Simulation summary

B3LYP-D4/C-PCM with no outer waters predicts that aqueous-phase [VO(O2)(H2O)4]+ (distorted pentagonal bipyramidal, singlet, ligand bound by 2 O; ligand, in any protonation state: peroxide) has a bond distance d(O–H) for the H with the most positive atomic charge of 0.972 angstrom, a vibrational ZPE of 290.7 kJ mol⁻¹ and a number of atoms coordinated to V of 7.